Computed values

| formula | symmetry | functional | remark | energy of mixing from Pd2P and Pd2Bi in the Cmc21 structure [meV/atom] |
|---|---|---|---|---|
| Pd4BiP | Cm | r²SCAN+SOC | doubtful: it includes the strain energy of another functional's geometry | 5.067 |